- RaThBr6 (Cmme): r²SCAN+rVV10 D_calc 5.70 g/cm³, energy relative to competing phases 35 meV/atom, atomization energy per atom 4.26 eV per atom
- NaAgZr2F11 (P-1): r2SCAN meta-GGA D_calc 3.78 g/cm³, energy relative to competing phases 27 meV/atom, atomization energy per atom 5.03 eV per atom
- Gd2IrIn8 (P4/mmm): r2SCAN meta-GGA D_calc 9.07 g/cm³, energy relative to competing phases -3 meV/atom, atomization energy per atom 3.63 eV per atom, Fermi-level density of states 0.34 per eV per atom
- Sr2Gd3Mg4 (I4/mmm): DFT (PBE) D_calc 4.22 g/cm³, energy relative to competing phases 20 meV/atom, atomization energy per atom 2.32 eV per atom, Fermi-level density of states 1.29 per eV per atom